| crystal | symmetry | theory | shear modulus [GPa] | Young's modulus of elasticity [GPa] | negative ratio of transverse to axial strain | mass density [g/cc] | inverse volume compressibility [GPa] | Ranganathan–Ostoja-Starzewski anisotropy index | experimental value |
|---|---|---|---|---|---|---|---|---|---|
| Al6CoBa | P4/mmm | r²SCAN | 47.7 | 118 | 0.24 | 3.77 | 74.0 | 0.02 | - |
| ordered Mg0.25Cd0.75Se | P-43m | r2SCAN+rVV10 | 15.0 | 41.1 | 0.37 | 5.06 | 53.0 | 1.3 | - |
| CoC2N4H2 | Pnnm | r²SCAN | 15.7 | 40.9 | 0.31 | 2.53 | 34.7 | 8.8 | - |
| YPd3Au4 | Immm | r²SCAN | 37.0 | 102 | 0.38 | 14.3 | 144 | 0.55 | - |
| Sc2GaGe2 | Immm | r²SCAN | 47.5 | 121 | 0.28 | 5.45 | 90.5 | 0.79 | - |
| Ga2Fe6B | P-62m | r²SCAN | 78.4 | 202 | 0.29 | 7.73 | 161 | 0.26 | - |
| Nd8CoGa3 | P63mc | r²SCAN | 17.2 | 46.0 | 0.33 | 7.10 | 44.4 | 1.7 | - |
| Sr3B2N4 | Pm-3m | r²SCAN | 37.6 | 97.0 | 0.29 | 3.81 | 77.2 | 1.2 | Sr3B2N4 (α, cubic, Im-3m): density = 3.8 g/cm³ (calculated from X-ray cell) |
| La2ScCrSe6 | P21/c | r²SCAN | 33.8 | 87.1 | 0.29 | 5.70 | 67.3 | 0.40 | - |
| Fe7Co4Ga | P-1 | r²SCAN | 97.6 | 249 | 0.27 | 8.27 | 183 | 1.1 | - |
| Au2MgBaSi2 | P-3m1 | r²SCAN | 39.0 | 100 | 0.29 | 7.83 | 75.2 | 0.55 | - |
| SnCsSe3 | P-1 | r2SCAN+rVV10 | 8.0 | 20.8 | 0.30 | 4.80 | 10.9 | 8.1 | density = 4.762 g/cm³ (triclinic, single crystal, X-ray density) |